Simulation summary

orthorhombic praseodymium orthoborate, evaluated at temperature T = 300 K by r2SCAN -> κ_L,a 4.2 W/(m K), lattice thermal conductivity κ_l in the b direction 4.1 W/(m K), c-axis phonon thermal conductivity k_ph 4.3 W/(m K)